Computed values

## LaAgIn2 [R3m]
HSE06 results
cell volume per atom: 25 Å^3/atom